| formula | functional | minimum adsorbate–surface N–Ir distance [Å] | d(N–N) in the adsorbate [Å] | N–H bond distance in the adsorbate [Å] |
|---|---|---|---|---|
| NH2N adsorbed on Ir(111) | rev-vdW-DF2 | 2.02 | 1.37 | 1.02 |